DFT results

At the r2SCAN+rVV10 level, rhombohedral Ba2NF (10-14) on top of L-Mg2NF (001) shows a work of separation (WoS) of 1.33 J m-2, a shortest distance across the interface of 2.05 Å and a potential step due to the interface dipole of -1.19 eV.
At the r2SCAN+rVV10 level, fcc Ni (110) on top of trigonal GeO2 (10-11) shows a shortest distance across the interface of 1.92 Å and a potential step due to the interface dipole of -0.78 eV.
At the r2SCAN+rVV10 with HSE06 band edges level, a film of cubic ZnTe (100) on chalcopyrite CuAlTe2 (001), lattice match 3 (remark: not checked against measurements) shows a valence band offset ΔE_v (positive if lower in CuAlTe2) of -0.21 eV and a conduction band offset ΔE_c (positive if lower in CuAlTe2) of -0.29 eV.
According to HSE06 + SOC, an AlAs1−xPx (x = 0.0625)/GaAs1−xPx (x = 0.0625) heterostructure, (001) orientation, at the in-plane lattice constant of GaAs has a conduction band offset ΔE_c (positive if lower in AlAs0.9375P0.0625) of -0.036 eV, a valence band offset ΔE_v (positive if lower in GaAs0.9375P0.0625) of -0.597 eV, a calculated energy gap of AlAs0.9375P0.0625 of 1.987 eV and a calculated energy gap of GaAs0.9375P0.0625 of 1.354 eV.
At the r2SCAN+rVV10 level, polar orthorhombic ZrO2 (100) on top of orthorhombic Ba2ZnBi2 (010) shows a work of separation (WoS) of 0.88 J m-2, a shortest distance across the interface of 2.67 Å and a potential step due to the interface dipole of 0.74 eV.
At the r²SCAN level, Ti5Si3 on Si(001), with segregated Au shows an interface energy per unit area of 0.84 J m-2.
According to r2SCAN+rVV10, TiN(001) on SiO2(100) (rutile structure) (remark: this method failed a lab check: a work of adhesion's change between two substrates) has an interfacial cleavage energy of 0.42 J m-2, a work of adhesion (limited to the metal's work of cohesion) of 0.42 J m-2 and a Young contact angle θ_Y of 140 degrees.
According to r²SCAN, the Be3Au/amorphous HfO2 interface (remark: a learned potential made the glass; this method failed a lab check: effective work function on HfO₂) has an effective metal work function of 3.578 eV.
At the r2SCAN+rVV10 with HSE06 band edges level, a film of palmierite-type Ba3V2O8 (0001) on α-CaF2 (111) shows a valence band offset ΔE_v (positive if lower in CaF2) of 2.65 eV and a conduction band offset ΔE_c (positive if lower in CaF2) of -1.50 eV.
According to r2SCAN+rVV10, antiferroelectric PbZrO3 (001) (distorted by relaxation) on top of cubic VN (100) (remark: it rests on a soft mode; an idealized interface; this method failed its lab check) has a relaxed-ion interfacial 1/C of 0.2 m²/F and an excess equivalent oxide thickness Δt_eq with ions relaxed in the field of 0.1 Å.
At the HSE06 + SOC level, an InxAl1−xN (x = 0.25)/In0.25Al0.625Ga0.125N heterostructure, (0001) orientation, at the in-plane lattice constant of GaN shows a conduction band offset ΔE_c (positive if lower in In0.25Al0.75N) of -0.127 eV, a calculated energy gap of In0.25Al0.75N of 3.569 eV and a calculated energy gap of In0.25Al0.625Ga0.125N of 3.343 eV.
According to r²SCAN, largely disordered Mg3Ni on amorphous ZrO2 with 2 O/nm² between them (remark: a learned potential made the glass) has a vacuum WF of the gate electrode with the dielectric removed of 3.728 eV and an unrelaxed work of separation of 3.512 J m-2.
According to r²SCAN, the amorphous Ga2O3/ML WSe2 insulator-semiconductor interface (remark: a learned potential made the glass; this method failed its lab check) has a volumetric mass density of the gate dielectric of 4.987 g cm⁻³ and an electronic dielectric constant of the gate insulator of 3.396.
According to r²SCAN, amorphous P0.7Al0.3O2.2 on GaN (remark: a learned potential made the glass) has a volumetric mass density of the gate dielectric of 2.059 g cm⁻³ and an electronic dielectric constant of the gate insulator of 2.005.
At the r2SCAN+rVV10 with HSE06 band edges level, a tetragonal TiAl3 (101) contact on trigonal Ge2As2Te5 (0001) (remark: this method failed a lab check: a barrier's change between two metals on one substrate) shows an n-type Schottky barrier of 0.03 eV and a p-type Schottky barrier of 0.42 eV.
According to r2SCAN+rVV10, tetragonal LaOCl (001) on top of hexagonal WN (10-10) (remark: this method missed its lab check) has an optical dielectric constant of the film along the surface normal of 3.95.
According to r2SCAN+rVV10 with HSE06 band edges, a film of tetragonal LaOCl (001) on cubic BaS (100) has a valence band offset ΔE_v (positive if lower in BaS) of -2.95 eV and a conduction band offset ΔE_c (positive if lower in BaS) of -0.41 eV.
According to r2SCAN+rVV10, hexagonal CrSb (0001) on top of hexagonal BaAg5 (10-10) has a work of separation (WoS) of 1.64 J m-2, a shortest distance across the interface of 2.72 Å and a Φ(CrSb) − Φ(BaAg5) of 1.85 eV.
According to r²SCAN, Ni as an interstitial at the interface of SiO2 on Si(001), abrupt model (1.69×10¹⁴ per cm²) (remark: energies inside the oxide are probably several eV too high; an idealized interface; this method failed its lab check) has an energy of the interstitial configuration in the interior of silicon, measured from the primary interface site of 0.08 eV, an energy of an interstitial at the interface relative to the main interface site of 0.00 eV, a ΔE (substituting for O in bulk SiO2, relative to the main interface site) of 1.82 eV and an E_rel of an interstitial in the SiO2 interior vs. the main interface site of 3.07 eV.
At the r2SCAN+rVV10 level, tetragonal InPS4 (100) on top of tetragonal InGaAs2 (001) [zincblende (100)] shows a work of separation (WoS) of 0.33 J m-2, a shortest distance across the interface of 2.55 Å and a potential step due to the interface dipole of 0.39 eV.
According to r2SCAN+rVV10 with HSE06 band edges, Fm-3m Th(100) on Immm LiC(011) (remark: this method failed a lab check: a barrier's change between two metals on one substrate) has an n-type Schottky barrier of 0.84 eV and a p-type Schottky barrier of 3.81 eV.
According to r2SCAN with HSE06 band edges, α-Ga2O3 (0001) with a PdCu3 overlayer (remark: this method failed its lab check) has an n-type Schottky barrier of 1.75 eV and a p-type Schottky barrier of 2.87 eV.
At the r2SCAN+rVV10 with HSE06 band edges level, Rh (001) bonded to CaF2 (110) shows an n-type Schottky barrier of 4.48 eV.
At the r²SCAN level, the RuZr/amorphous Al2O3 interface (remark: a learned potential made the glass; this method failed a lab check: effective work function on HfO₂) shows an effective metal work function of 3.667 eV.